At the DFT (r2SCAN) level, Ca2YNbO6 (No. 14) shows a volume of 13.1 Å³ per atom. According to isotropic Eliashberg theory in PBEsol, Cr3Si (Pm-3n) has a superconducting temperature by isotropic Eliashberg theory of 0.2 K. At the DFT (r2SCAN) level, MgIr2B2 (I4/mmm) shows a density of 12.30 g/cm³, a cohesive energy of 6.04 eV/atom and a states at Fermi level of 0.035 per eV per atom. At the hybrid DFT (HSE06) level, NaCuTe (No. 129) shows a theoretical least direct gap of 1.70 eV and a theoretical band gap with spin-orbit coupling of 1.47 eV. At the hybrid DFT (HSE06) level, K2ZrF6 (No. 15) shows a theoretical band gap of 8.00 eV. In the lab, ZrAl (Cmcm) shows a density of 5.02 g/cm³ (X-ray density, Guinier X-ray diffraction). At the DFT (PBE) level, ZrAl (No. 123) shows a density of 5.08 g/cm³, an energy above competing phases of 46 meV/atom, a cohesive energy of 5.26 eV/atom and a states at Fermi level of 0.77 per eV per atom. At the HSE06+D3 level, LiMgSb (No. 216) shows a formation energy of -0.68 eV per atom. According to DFT (PBEsol), NaMgAs (No. 129) (temperature: 300) has a lattice thermal conductivity along c at 300 K by the Boltzmann equation in PBEsol of 1.45 W/(m K).